Simulation summary

According to harmonic transition-state theory on r2SCAN+rVV10//rev-vdW-DF2, the reaction cyclo[C(CH2O)CHCHCHCH]* + O* → cyclo[C(CHO)CHCHCHCH]* + OH* on Rh(100) (remark: the same calculation in rev-vdW-DF2 missed its lab check on barriers) has a log10 of the forward rate constant in s⁻¹ (200 °C, per site at unit coverages) of -0.6, a log10 of the forward rate constant in s⁻¹ (300 °C, per site at unit coverages) of 1.7, a log10 of the forward rate constant in s⁻¹ (400 °C, per site at unit coverages) of 3.4 and a log10 of the backward rate constant in s⁻¹ (300 °C, per site at unit coverages) of -0.9.

According to harmonic transition-state theory on RPBE//rev-vdW-DF2, the reaction Ir(C2H4)2(Cp)* → Ir(C2H4)2* + (Cp)* on Ir(211) precovered with 7.7 O per nm² (supercell area of 1.82 nm²) (remark: the barrier may be too high, as the path starts above the reactants' lowest state; a lower path may have been missed; DFT didn't follow the whole path; may be too fast, as any rise to the separated fragments isn't counted) has a log10 of the forward rate constant in s⁻¹ (200 °C) of -6.5, a log10 of the forward rate constant in s⁻¹ (300 °C) of -3.2 and a log10 of the forward rate constant in s⁻¹ (400 °C) of -1.0.